First-principles data

formula; functional; remark; 0 K dissociation energy [eV]
gas-phase dissociation Ga(OMe)3⁺ (rearranged) → Ga(OMe)2⁺ + OCH3; ωB97M-V//ωB97X-D3(BJ); not checked against measurements; 2.16
gas-phase dissociation Sn(iPr)(NMe2)2⁺ → Sn(iPr)(NMe2)⁺ + NMe2; ωB97M-V//ωB97X-D3(BJ); not checked against measurements; 2.37